ScPtSi2 [No. 62]
functional: DFT-r2SCAN
σ_abs/V for a small spherical nanoparticle in water at λ = 400–700 nm: 14 μm²/μm³
σ_abs/V for a small spherical nanoparticle in water at λ = 700–1350 nm: 6.6 μm²/μm³